* monoclinic ordered MgGe0.5Si0.5N2 (P2_1): optB88-vdW computed direct band gap 3.924 eV
* monoclinic Ge6SSe2Te3 (C2), under biaxial strain of +1% in the (001) plane, other dimensions fixed: HSE06@PBE (remark: doubtful: the step to a band edge, which was taken from another method's bands, may not hold here) computed direct band gap 0.641 eV
* trigonal SnTiS4 (P3m1): GW (G0W0 from PBE) computed direct band gap 1.624 eV
* hexagonal SnTe2 (P6_3mc): PBE+D3(BJ) ρ_calc 6.795 g/cm³, avg. NN distance rNN 3.003 Å, cell parameter a 4.195 Å, unit-cell parameter c 11.99 Å, mean bond length between the Te site and its 3 nearest neighbours 3.009 Å
* trigonal ordered Zn0.875Cd0.125S (P3m1), fixed MgZn7S8 cell: HSE06@PBE computed energy gap 3.0 eV
* rhombohedral GaP (R-3m), (0001) biaxial strain, ε = -1.5%: PBE strain-induced change in total energy 5.137 meV per atom, average in-plane stress (σxx + σyy)/2 (tensile > 0) -2.689 GPa
* PbGeBiAs (R3m): rev-vdW-DF2 average volume per atom 29 A^3/atom
* monoclinic HfSnTe3S (Pm), shear strain of +3% between the [010] and [100] directions: r²SCAN+D3(BJ) avg. NN distance rNN 2.717 Å, shortest Sn nearest-neighbour distance 2.812 Å, first-shell Sn bond distance (max.) 3.320 Å